Computed values

| crystal | system | method | remark | reaction energy for separately adsorbed reactants and products [eV] |
|---|---|---|---|---|
| C–N bond scission of adsorbed CN to C* and N* on Ru(10$\bar{1}$1) | - | RPBE//rev-vdW-DF2 | not checked against measurements | -0.79 |
| reaction MoO(acac)2(OH)* + H* → MoO(acac)2* + H2O* on Mo(110) | acac: acetylacetonate | rev-vdW-DF2 | this method puts whole depositions too far uphill | 0.73 |